Simulation summary

## AsTe5 (Cmmm)
r2SCAN+rVV10 results
elongation of the equilibrium crystal habit: 1.02
flatness of the equilibrium crystal shape: 1.011
mean specific surface energy of the Wulff polyhedron: 0.29 J/m^2
ΔE_f (5 nm particle): 0.150 eV per atom
equilibrium morphology sphericity: 0.94